{"compound": "clean monoclinic ZrO2(-111) surface", "system": "O atom (bonded to C, and to Zr of the surface; O-C 1.27 Å, O-surface Zr 2.22 Å) of intact adsorbed dicobalt hexacarbonyl tert-butylacetylene, coverage 0.75 per nm²", "method": "PBEsol ΔSCF on r²SCAN+rVV10 geometries", "remark": "its lab check passed, but had no case like this; at best metastable, as a reacted form is lower", "O 1s BE (vs. E_vac of the adsorbate-free surface, one-point calibration to experiment) [eV]": 536.31, "O 1s binding energy shift relative to the substrate peak [eV]": 0.97}
{"compound": "a-SiO2 (4.1 OH/nm²)", "system": "surface O atom (bonded to Si, and to Hf of the adsorbate; 0.7 Å below the adsorbate-free surface's top heavy atom) beside reacted Hf(OiPr)4 (split into C9H21HfO3 (on O) and C3H7O (on Si)), coverage 0.34 per nm²", "method": "HSE06 ΔSCF on r²SCAN+rVV10 geometries", "remark": "its lab check passed, but had no case like this; one small patch, and a learned potential made the glass; the surface is metastable, as it has a lower form; other products may be lower", "O 1s BE (vs. E_vac of the adsorbate-free surface, one-point calibration to experiment) [eV]": 536.11, "O 1s binding energy shift relative to the substrate peak [eV]": -2.06}
{"compound": "fluorinated m-HfO2(001) with 7.6 bridging F/nm²", "system": "O atom (bonded to 2 H, and to Hf of the surface; donating an H bond to O) of intact adsorbed H2O, coverage 0.95 per nm²", "method": "r²SCAN ΔSCF on r²SCAN+rVV10 geometries", "remark": "its lab check passed, but had no case like this; one of several forms of this termination; the surface is metastable, as it has a lower form", "O 1s BE (vs. E_vac of the adsorbate-free surface, one-point calibration to experiment) [eV]": 540.05, "O 1s binding energy shift relative to the substrate peak [eV]": 3.61, "O 1s initial-state shift vs. the substrate line [eV]": 1.47, "final-state contribution to the O 1s core-level shift relative to the substrate peak [eV]": 2.14}